Fe2IrRh3Pt3 (#8) by LDA (remark: not the ground state; doubtful: it includes the strain energy of another functional's geometry) => ΔE_mix vs. C2/m Fe2Ir4Pt3 and C2/m Fe2Rh4Pt3 -9.723 meV per atom